## Zn4BeS5 (I-4m2)
GW (G0W0 from r2SCAN) results
calculated energy band gap: 4.09 eV

## C₈H₅BF₃IO₄ (P-1, No. 2)
r2SCAN+rVV10 results
calculated energy band gap: 3.50 eV

## Ga₂TeSe₂ (Cc, No. 9)
HSE06 results
calculated energy band gap: 1.91 eV

## InMg₃Sc₄ (R-3m, No. 166)
r2SCAN results
calculated energy band gap: 0.00 eV